Calculated properties

## Ti substituting for Co at the Σ9 (221)[1-10] symmetric tilt grain boundary in fluorite CoSi2, 0.79 solute atoms per nm²
DFT (r2SCAN) results
remark: not checked against measurements
segregation energy from the same sort of site in bulk CoSi$_2$ (negative if bound) at the most stable site: -2.04 eV